alpha-cristobalite SiO₂ (101) surface carrying 4.9 × 10¹⁴ single silanols/cm², band of the wag of CH2 bonded to two C (one mode per cell) at the reacting site after the step O-H* + Si(nPr)(OMe)3 → O-Si(nPr)(OMe)2* + MeOH, 1.6 nm² per periodic cell by DFT (PBEsol) (remark: not checked against measurements; the product may have lower forms; rough, from few k-points) → infrared intensity per cell, sum of the two in-plane polarizations 3.5 km/mol
otherwise H-terminated Si(110), band of the scissor of BH2 bonded to Si (one mode per cell) at the reacting site after the step BH3(g) → BH2* + H* (at two bonded surface atoms (bare Si and bare Si)), 1.3 nm² per periodic cell by DFT (PBEsol) (remark: not checked against measurements; the product may have lower forms; rough, from few k-points) → infrared intensity per cell, sum of the two in-plane polarizations 55 km/mol
NH₂/NH-terminated β-Si₃N₄(0001) (6.0 NH₂ nm⁻², 6.0 NH nm⁻²), band of the twist of NH2 bonded to two Si (mixed with the Mo-N stretch of N bonded to Mo and Si; the higher in wavenumber of 2 such; one mode per cell) at the reacting site after the step N-MoF5* + N2H4 → N-MoF4(NHNH2)* + HF (earlier: MoF6 binds at N-H and loses F as HF; one surface proton had also moved), 1.5 nm² per periodic cell by r2SCAN+rVV10 (remark: not checked against measurements; the product may have lower forms) → infrared intensity I⊥ (per cell, field perpendicular to the surface plane) 67 km/mol